Computed values

compound  space group  system  method  longest distance from S to its first shell of neighbours [Å]  strain normal to the (100) plane [%]
PtHfS4  P2/m  -2.4% isotropic strain within the (100) plane  PBE+D3(BJ)  2.518  2.014